When CaI2 on ZrS3 is calculated with r2SCAN+rVV10, the interlayer binding energy is 10.9 meV/Å², the interfacial distance is 3.62 angstrom and the dipole-induced potential step at the interface is -0.0302 eV. When WSeS on WSSe is calculated with r2SCAN+rVV10, the interlayer binding energy is 17.8 meV/Å², the interfacial distance is 3.51 angstrom and the dipole-induced potential step at the interface is 0.0502 eV. We ran r2SCAN+rVV10 on monolayer PbBi2Te4 stacked on monolayer WSi2N4 and found that its interlayer binding energy is 16.2 meV/Å², its interfacial distance is 3.53 angstrom and its dipole-induced potential step at the interface is 0.147 eV. When CdI2 on SnSe2 is calculated with r2SCAN+rVV10, the interlayer binding energy is 10.6 meV/Å², the interfacial distance is 3.67 angstrom and the dipole-induced potential step at the interface is -0.0685 eV. We ran r2SCAN+rVV10 on monolayer SnSb2Te4 stacked on monolayer PtTeS (remark: unreliable, as it has next to no gap) and found that its interlayer binding energy is 17.0 meV/Å², its interfacial distance is 3.28 angstrom and its dipole-induced potential step at the interface is -0.695 eV. When monolayer BiOBr stacked on monolayer WSi2N4 is calculated with r2SCAN+rVV10, the interlayer binding energy is 15.8 meV/Å², the interfacial distance is 3.39 angstrom and the dipole-induced potential step at the interface is 0.0268 eV. We ran r2SCAN+rVV10 on PtTeS on ZrS2 and found that its interlayer binding energy is 14.3 meV/Å², its interfacial distance is 3.26 angstrom and its dipole-induced potential step at the interface is 0.0348 eV. When Mo0.25W0.75S2 on MoSTe is calculated with r2SCAN+rVV10, the interlayer binding energy is 18.0 meV/Å², the interfacial distance is 3.67 angstrom and the dipole-induced potential step at the interface is 0.0956 eV. When monolayer WSTe stacked on monolayer ZrSSe is calculated with r2SCAN+rVV10 (remark: unreliable, as it has next to no gap), the interlayer binding energy is 16.9 meV/Å², the interfacial distance is 3.67 angstrom and the dipole-induced potential step at the interface is -0.686 eV. When monolayer YOBr stacked on monolayer GeSe is calculated with r2SCAN+rVV10, the interlayer binding energy is 13.7 meV/Å², the interfacial distance is 3.46 angstrom and the dipole-induced potential step at the interface is -0.138 eV. When monolayer SnO stacked on monolayer WSe2 is calculated with r2SCAN+rVV10, the interlayer binding energy is 13.2 meV/Å², the interfacial distance is 3.82 angstrom and the dipole-induced potential step at the interface is -0.0487 eV. When monolayer MoTe2 stacked on monolayer BiTeBr is calculated with r2SCAN+rVV10 (remark: unreliable, as it has next to no gap), the interlayer binding energy is 12.7 meV/Å², the interfacial distance is 3.63 angstrom and the dipole-induced potential step at the interface is -0.0921 eV. When monolayer WSTe stacked on monolayer PtSSe is calculated with r2SCAN+rVV10, the interlayer binding energy is 16.3 meV/Å², the interfacial distance is 3.72 angstrom and the dipole-induced potential step at the interface is -0.146 eV. We ran r2SCAN+rVV10 on monolayer BN stacked on monolayer HfS2 and found that its interlayer binding energy is 15.4 meV/Å², its interfacial distance is 3.40 angstrom and its dipole-induced potential step at the interface is -0.144 eV. When HfNI on SnS is calculated with r2SCAN+rVV10, the interlayer binding energy is 16.5 meV/Å², the interfacial distance is 3.60 angstrom and the dipole-induced potential step at the interface is -0.147 eV. When ZrSe2 on WTeSe is calculated with r2SCAN+rVV10, the interlayer binding energy is 15.7 meV/Å², the interfacial distance is 3.44 angstrom and the dipole-induced potential step at the interface is 0.104 eV. We ran r2SCAN+rVV10 on monolayer arsenene stacked on monolayer PbI2 and found that its interlayer binding energy is 9.50 meV/Å², its interfacial distance is 3.77 angstrom and its dipole-induced potential step at the interface is 0.0561 eV. We ran r2SCAN+rVV10 on monolayer PtSeTe stacked on monolayer PtSeS and found that its interlayer binding energy is 15.7 meV/Å², its interfacial distance is 3.47 angstrom and its dipole-induced potential step at the interface is -0.407 eV. We ran r2SCAN+rVV10 on monolayer ZrSe3 stacked on monolayer BiITe and found that its interlayer binding energy is 13.9 meV/Å², its interfacial distance is 3.61 angstrom and its dipole-induced potential step at the interface is -0.00881 eV. When monolayer Mo0.75W0.25Te2 stacked on monolayer WSSe is calculated with r2SCAN+rVV10, the interlayer binding energy is 17.5 meV/Å², the interfacial distance is 3.74 angstrom and the dipole-induced potential step at the interface is -0.0115 eV. We ran r2SCAN+rVV10 on monolayer MoSe2 stacked on monolayer Bi2Se3 and found that its interlayer binding energy is 15.3 meV/Å², its interfacial distance is 3.46 angstrom and its dipole-induced potential step at the interface is -0.0440 eV. When monolayer MgAl2S4 stacked on monolayer MoSTe is calculated with r2SCAN+rVV10, the interlayer binding energy is 14.7 meV/Å², the interfacial distance is 3.76 angstrom and the dipole-induced potential step at the interface is -0.0525 eV. When monolayer MgI2 stacked on monolayer ZrS3 is calculated with r2SCAN+rVV10, the interlayer binding energy is 12.1 meV/Å², the interfacial distance is 3.65 angstrom and the dipole-induced potential step at the interface is -0.0338 eV. When monolayer ScOBr stacked on monolayer BiTeBr is calculated with r2SCAN+rVV10, the interlayer binding energy is 8.82 meV/Å², the interfacial distance is 3.47 angstrom and the dipole-induced potential step at the interface is -0.00587 eV. We ran r2SCAN+rVV10 on monolayer PtS2 stacked on monolayer Mo0.25W0.75S2 and found that its interlayer binding energy is 16.1 meV/Å², its interfacial distance is 3.41 angstrom and its dipole-induced potential step at the interface is 0.0182 eV. We ran r2SCAN+rVV10 on monolayer BiITe stacked on monolayer BiTeI and found that its interlayer binding energy is 10.7 meV/Å², its interfacial distance is 3.71 angstrom and its dipole-induced potential step at the interface is -0.00209 eV. When monolayer PtSeTe stacked on monolayer Mo0.5W0.5S2 is calculated with r2SCAN+rVV10, the interlayer binding energy is 16.0 meV/Å², the interfacial distance is 3.62 angstrom and the dipole-induced potential step at the interface is -0.105 eV. When MoTe2 on BiTeCl is calculated with r2SCAN+rVV10 (remark: unreliable, as it has next to no gap), the interlayer binding energy is 12.1 meV/Å², the interfacial distance is 3.53 angstrom and the dipole-induced potential step at the interface is -0.0643 eV. We ran r2SCAN+rVV10 on monolayer ZrNBr stacked on monolayer SnS and found that its interlayer binding energy is 14.6 meV/Å², its interfacial distance is 3.51 angstrom and its dipole-induced potential step at the interface is -0.0944 eV. When PbI2 on PtSSe is calculated with r2SCAN+rVV10, the interlayer binding energy is 10.6 meV/Å², the interfacial distance is 3.68 angstrom and the dipole-induced potential step at the interface is -0.0635 eV. We ran r2SCAN+rVV10 on monolayer PtS2 stacked on monolayer PdS2 and found that its interlayer binding energy is 15.8 meV/Å², its interfacial distance is 3.19 angstrom and its dipole-induced potential step at the interface is 0.135 eV. We ran r2SCAN+rVV10 on monolayer CdI2 stacked on monolayer BiTeCl and found that its interlayer binding energy is 8.82 meV/Å², its interfacial distance is 3.50 angstrom and its dipole-induced potential step at the interface is -0.0168 eV.